Computed values

Task: estimate the ωB97M-V//ωB97X-D3(BJ) result for the electron-attachment-induced fragmentation of vapor-phase SF₃Cl into SF₂Cl⁻ and neutral F (remark: not checked against measurements).
Answer: thermodynamic threshold (T = 0 K) 0.30 eV

Task: estimate the r²SCAN-D4//ωB97X-D3(BJ) result for the gas-phase ion-pair formation e⁻ + MeNH2 → NHMe⁺ (rearranged) + H⁻ + e⁻ (parent molecule: methylamine) (remark: not checked against measurements).
Answer: thermodynamic threshold (T = 0 K) 9.48 eV

Task: estimate the ωB97M-V//ωB97X-D3(BJ) result for the gas-phase dissociative electron attachment e⁻ + WOF4(OMe2) → WF4(OMe2)⁻ (as loosely held pieces) + O (remark: not checked against measurements).
Answer: thermodynamic threshold (T = 0 K) 5.52 eV

Task: estimate the PBE0-D3(BJ)//ωB97X-D3(BJ) result for the gas-phase dissociative ionization e⁻ + AlH(NEtMe) → Al(NEtMe) + H⁺ + 2 e⁻ (remark: not checked against measurements).
Answer: thermodynamic threshold (T = 0 K) 15.43 eV

Q: What does ωB97M-V//ωB97X-D3(BJ) give for the gas-phase ion-pair formation e⁻ + GeMe2I → GeMeI⁺ + CH3⁻ + e⁻ (remark: not checked against measurements)?
A: The thermodynamic threshold (T = 0 K) is 10.12 eV.

Task: estimate the PBE0-D3(BJ)//ωB97X-D3(BJ) result for electron-impact ion-pair formation from gas-phase OsOF₄ giving O⁺ and OsF₄⁻ (remark: not checked against measurements).
Answer: thermodynamic threshold (T = 0 K) 14.60 eV

Task: estimate the B2GP-PLYP-D3(BJ)//ωB97X-D3(BJ) result for the gas-phase ion-pair formation e⁻ + GeMe3Et → GeMe3⁺ + C2H5⁻ + e⁻ (remark: not checked against measurements).
Answer: thermodynamic threshold (T = 0 K) 9.85 eV

Task: estimate the PBE0-D3(BJ)//ωB97X-D3(BJ) result for the gas-phase dissociative electron attachment e⁻ + i-C3F7CN → (CF3)2CCN⁻ + F (parent molecule: heptafluoroisobutyronitrile) (remark: not checked against measurements).
Answer: thermodynamic threshold (T = 0 K) 0.43 eV